SiO₂(101) (α-cristobalite, 4.9 single silanols/nm²), band of the bend of OH bonded to Si (mixed with the Si-O stretch of OH bonded to Si; motion of the slab's own bonds; 3 modes per cell) at the reacting site before the step O-H* + Si(nPr)(OMe)3 → O-Si(nPr)(OMe)2* + MeOH, A_cell = 1.6 nm² | DFT-PBEsol (remark: not checked against measurements; rough, from few k-points) | in-plane IR intensity per cell (x + y) 300 km/mol